First-principles data

## bare amorphous Al2O3, MoOCl4 adsorbed, 1.11 nm² cell
transition-state theory on optB88-vdW//r2SCAN+rVV10 results
remark: not checked against measurements; one patch of a glass that a learned potential made; the adsorbed molecule has a nearly broken bond
activation energy of non-dissociative desorption at 250 °C (Arrhenius): 2.14 eV
log10 of the molecular desorption rate constant in s⁻¹ at 150 °C: -7.9
log10 of the molecular desorption rate constant in s⁻¹ at 250 °C: -3.0
log10 of the molecular desorption rate constant in s⁻¹ at 350 °C: 0.3
log10 of the molecular desorption rate constant in s⁻¹ at 450 °C: 2.7